Simulation summary

reaction Ni(CH2CHCH)(Cp)* → Ni(Cp)* + CH2CHCH* on Ni/Si-terminated NiSi(010) (axes b < a < c) by harmonic transition-state theory on rev-vdW-DF2 (remark: this method missed its lab check on barriers) → 300 °C reverse rate constant per site at unit coverages, log10(k/s⁻¹) 0.8
amorphous In-Zn-O with In:Zn = 5:1, O atom (bonded to 3 In and 1 Zn; 3.07 Å from the defect) at an O vacancy holding two H (charge +2; as one H on metal and a hydroxyl; the missing O was bonded to 2 In and 1 Zn; nearest metals Zn at 1.9 Å, In at 2.3 Å, In at 2.5 Å, Zn at 2.7 Å and In at 3.4 Å) by DFT-r2SCAN (remark: such values missed their lab check; a learned potential made the glass) → ¹⁷O quadrupole coupling constant (C_Q) 3.76 MHz, asymmetry parameter of the nuclear quadrupole interaction 0.38